DFT results

crystal; case; theory; substrate deformation energy E_def,sub [eV]; adsorbate strain energy (distortion/interaction analysis) [eV]; adsorbate-surface interaction energy E_int at the adsorbed geometry [eV]; nonlocal dispersion contribution to the adsorption energy [eV]
HNiPr₂ adsorbed on α-cristobalite SiO₂(101) with 4.9 × 10¹⁴ single silanols per cm²; undissociated, 0.61 molecules/nm²; r2SCAN+rVV10; 0.27; 0.03; -1.32; -0.37